Task: estimate the GFN1-xTB (tight binding) result for alpha-silicon nitride (under biaxial strain of -2.25% in the (0001) plane, other dimensions fixed).
Answer: strain energy 16.22 meV atom⁻¹ and direction-averaged in-plane stress σ_ip (positive for tension) -10.50 GPa

Q: What does PBE give for TaNbAsP [Imm2] (ε_biax = -0.5% in the (100) plane)?
A: The strain energy is 0.857 meV atom⁻¹ and the direction-averaged in-plane stress σ_ip (positive for tension) is -1.519 GPa.

Task: estimate the PBEsol+D3 result for CdHgSTe [P3m1] (+1% [0001] uniaxial strain).
Answer: strain energy 0.502 meV atom⁻¹ and uniaxial stress (tension positive) 0.550 GPa

Q: What does PBE+D3(BJ) give for copper indium diselenide [P-4m2] (+3% [001] uniaxial strain)?
A: The strain energy is 2.349 meV atom⁻¹ and the uniaxial stress (tension positive) is 1.118 GPa.

Task: estimate the MACE-MPA-0 (machine-learned potential) result for Au3In5Sn3Sb [Amm2] (ε_biax = +1.5% in the (001) plane).
Answer: strain energy 1.922 meV atom⁻¹ and direction-averaged in-plane stress σ_ip (positive for tension) 0.741 GPa

Q: What does rigid-ion Morse (force field) give for θ-aluminum oxide (under biaxial strain of -3% in the (001) plane, other dimensions fixed)?
A: The strain energy is 23.62 meV atom⁻¹ and the direction-averaged in-plane stress σ_ip (positive for tension) is -14.59 GPa.

Q: What does CHGNet 0.3.0 (machine-learned potential) give for a sheet of SnGeRhVTe6 (under an in-plane biaxial strain of +1.2%)?
A: The strain energy is 1.152 meV atom⁻¹ and the average in-plane stress σ_2D (+ tensile, − compressive) is 0.361 N/m.

Task: estimate the MACE-MPA-0 (machine-learned potential) result for Ni3Ga2Sn2 [Cm] (+1% [100] uniaxial strain).
Answer: strain energy 0.421 meV atom⁻¹ and uniaxial stress (tension positive) 0.830 GPa

Task: estimate the SevenNet-0 (machine-learned potential) result for Mg2Cd2Zn3O7 [R3m] (under biaxial strain of +2.4% in the (0001) plane, other dimensions fixed).
Answer: strain energy 11.19 meV atom⁻¹ and direction-averaged in-plane stress σ_ip (positive for tension) 5.234 GPa

Task: estimate the LDA result for CdHgS2 [P3m1] (ε_biax = +0.75% in the (0001) plane).
Answer: strain energy 0.797 meV atom⁻¹ and direction-averaged in-plane stress σ_ip (positive for tension) 0.691 GPa

Q: What does PBEsol give for Fe2PtNi5 [Pmmm] (under biaxial strain of -3.6% in the (100) plane, other dimensions fixed) (remark: doubtful)?
A: The strain energy is 52.55 meV atom⁻¹.

Q: What does MACE-MPA-0+D3(BJ) (machine-learned potential) give for Sr2ScNbO6 [I4/m] (-1.5% uniaxial strain along [100])?
A: The strain energy is 1.890 meV atom⁻¹ and the uniaxial stress (tension positive) is -3.054 GPa.

Q: What does GFN1-xTB (tight binding) give for rock-salt TiN [Fm-3m] (-1.5% uniaxial strain along [001])?
A: The strain energy is 1.524 meV atom⁻¹ and the uniaxial stress (tension positive) is -4.149 GPa.

Q: What does PET-OMat-S (machine-learned potential) give for Fe3CoPtNi [P3m1] (ε_biax = -2.25% in the (0001) plane)?
A: The strain energy is 14.29 meV atom⁻¹ and the direction-averaged in-plane stress σ_ip (positive for tension) is -8.619 GPa.

Task: estimate the SevenNet-l3i5 (machine-learned potential) result for Mg3Zn2O5 [R-3m] (-3% uniaxial strain along [1-100], other dimensions held).
Answer: strain energy 7.861 meV atom⁻¹ and uniaxial stress (tension positive) -8.741 GPa

Q: What does PET-OMat-S (machine-learned potential) give for PtCo7Ge7Si [Cm] (ε_biax = -3% in the (010) plane)?
A: The strain energy is 9.566 meV atom⁻¹ and the direction-averaged in-plane stress σ_ip (positive for tension) is -3.328 GPa.

Q: What does PBEsol give for zeta-niobium(V) oxide (+1.6% [010] uniaxial strain, lateral dimensions fixed)?
A: The strain energy is 1.813 meV atom⁻¹ and the uniaxial stress (tension positive) is 3.042 GPa.

Task: estimate the PET-MAD-S 1.6 (machine-learned potential) result for Al2AsSb [P-4m2] (+2% [110] uniaxial strain).
Answer: strain energy 1.999 meV atom⁻¹ and uniaxial stress (tension positive) 1.227 GPa

Task: estimate the PET-OMat-S+D3(BJ) (machine-learned potential) result for MoSeTe [P6_3mc] (ε_biax = -0.5% in the (0001) plane).
Answer: strain energy 0.645 meV atom⁻¹ and direction-averaged in-plane stress σ_ip (positive for tension) -0.959 GPa

Q: What does PET-MAD-S 1.6 (machine-learned potential) give for delafossite copper indium oxide [R-3m] (ε_biax = -0.8% in the (10-10) plane)?
A: The strain energy is 1.482 meV atom⁻¹ and the direction-averaged in-plane stress σ_ip (positive for tension) is -2.187 GPa.

Q: What does PET-MAD-S 1.6 (machine-learned potential) give for Ti3MoSi4 [Pm] (+1% [010] uniaxial strain)?
A: The strain energy is 0.705 meV atom⁻¹ and the uniaxial stress (tension positive) is 1.622 GPa.

Q: What does GFN1-xTB (tight binding) give for SnSi5Ge6 [P3m1] (under biaxial strain of +3% in the (0001) plane, other dimensions fixed)?
A: The strain energy is 20.26 meV atom⁻¹ and the direction-averaged in-plane stress σ_ip (positive for tension) is 4.084 GPa.

Q: What does PBE give for K5RbS6 [Amm2] (-4.5% biaxial strain in the (100) plane)?
A: The strain energy is 14.67 meV atom⁻¹ and the direction-averaged in-plane stress σ_ip (positive for tension) is -1.629 GPa.

Task: estimate the r²SCAN result for R8 silicon [R-3] (ε_biax = -2% in the (0001) plane).
Answer: strain energy 10.02 meV atom⁻¹ and direction-averaged in-plane stress σ_ip (positive for tension) -4.490 GPa

Task: estimate the MACE-MPA-0 (machine-learned potential) result for RhCo2 [P-6m2] (+1% [0001] uniaxial strain).
Answer: strain energy 1.303 meV atom⁻¹ and uniaxial stress (tension positive) 3.370 GPa

Task: estimate the PET-OMat-S (machine-learned potential) result for LaBi2 [Cmce] (-1% biaxial strain in the (010) plane).
Answer: strain energy 2.314 meV atom⁻¹ and direction-averaged in-plane stress σ_ip (positive for tension) -1.114 GPa

Q: What does rigid-ion Morse (force field) give for BaSrZr2O6 [Amm2] (ε_biax = -1.5% in the (100) plane) (remark: doubtful)?
A: The strain energy is 9.482 meV atom⁻¹ and the direction-averaged in-plane stress σ_ip (positive for tension) is -7.234 GPa.

Task: estimate the PET-MAD-S 1.6 (machine-learned potential) result for TiHfO4 [F-43m] (under biaxial strain of +1% in the (001) plane, other dimensions fixed).
Answer: strain energy 2.846 meV atom⁻¹ and direction-averaged in-plane stress σ_ip (positive for tension) 1.666 GPa

Task: estimate the PET-OMat-S (machine-learned potential) result for iron trigallide [P4_2/mnm] (ε_biax = +2.4% in the (001) plane).
Answer: strain energy 9.845 meV atom⁻¹ and direction-averaged in-plane stress σ_ip (positive for tension) 3.996 GPa

Task: estimate the MACE-MPA-0 (machine-learned potential) result for cristobalite-type germania [P4_12_12] (ε_biax = -1% in the (001) plane).
Answer: strain energy 0.494 meV atom⁻¹ and direction-averaged in-plane stress σ_ip (positive for tension) -0.502 GPa

Q: What does AM05 give for Sr2HfSnO6 [C2/m] (ε_biax = +2% in the (001) plane)?
A: The strain energy is 8.971 meV atom⁻¹ and the direction-averaged in-plane stress σ_ip (positive for tension) is 5.494 GPa.

Q: What does SevenNet-l3i5 (machine-learned potential) give for AlTaN2O [C2/m] (ε_biax = +0.8% in the (001) plane)?
A: The strain energy is 1.920 meV atom⁻¹ and the direction-averaged in-plane stress σ_ip (positive for tension) is 3.155 GPa.